Calculated properties

With HSE06 ΔSCF on r2SCAN+rVV10 geometries, we obtain for a surface Hf atom (bonded to 4 F and 4 O; 2.2 Å below the adsorbate-free surface's top heavy atom) beside intact adsorbed dicobalt hexacarbonyl tert-butylacetylene on fluorinated m-HfO₂(-111) at a coverage of 18.3 F atoms nm⁻² (coverage 0.76 per nm²) (remark: its lab check passed, but had no case like this; the surface is metastable, as it has a lower form; its calibration, in a metal, may not carry over; a bond of the surface opens; less sure, as electrons probably drifted into a level that the hole pulls down; less sure for a transition metal in a compound) a BE(Hf 4f7/2) relative to E_vac of the surface prior to adsorption (single-line experimental calibration) of 24.87 eV.